Calculated properties

| compound | space group | theory | density [g/cm³] | mean distance to the nearest neighbour [Å] | lattice constant a [Å] | lattice constant c [Å] | mean distance from the Ba site to its first shell of neighbours [Å] |
|---|---|---|---|---|---|---|---|
| Ba₃SeTe₂ | P6̄m2 | PBEsol | 5.212 | 3.395 | 4.719 | 12.33 | 3.460 |